Computed values

According to r2SCAN+SOC, AgIn$_{3}$La$_{2}$(11$\bar{2}$0) surface (#156) (4.9 Å thick layer) has a density of electronic states g(E) within roughly 0.2 eV on either side of the Fermi level of 1.002 states/eV per atom.

At the HSE06 level, a thin film exposing the (100) face of CuGe$_{2}$SrZn (~9 Å thick, indexed on the ordered crystal's axes) shows a density of electronic states g(E) within roughly 0.2 eV on either side of the Fermi level of 0.348 states/eV per atom.

At the PBEsol level, Ir$_{5}$Mo(010) surface (#12) (7.7 Å thick layer) shows a density of electronic states g(E) within roughly 0.2 eV on either side of the Fermi level of 1.092 states/eV per atom.

According to PBEsol, La$_{4}$OZn$_{2}$ (#139) has a density of electronic states g(E) within roughly 0.2 eV on either side of the Fermi level of 0.641 states/eV per atom, a G$_{VRH}$ of 20.59 GPa, a Young's modulus E in the Hill approximation of 55.42 GPa, an elastic constant C$_{11}$ of 110.3 GPa, an elastic constant C$_{12}$ of 24.92 GPa and an elastic constant C$_{13}$ of 42.80 GPa.

According to LDA, NiPPd (#129) has a density of electronic states g(E) within roughly 0.2 eV on either side of the Fermi level of 0.670 states/eV per atom.

According to mBEEF, Ir$_{2}$MgSc$_{3}$ (#123) has a density of electronic states g(E) within roughly 0.2 eV on either side of the Fermi level of 0.399 states/eV per atom.

According to AM05, the (100) surface of TiRhPtZn (I-4m2) (6.0 Å film) has a density of electronic states g(E) within roughly 0.2 eV on either side of the Fermi level of 0.867 states/eV per atom.

According to r2SCAN+SOC, MoW (#129) has a density of electronic states g(E) within roughly 0.2 eV on either side of the Fermi level of 0.485 states/eV per atom.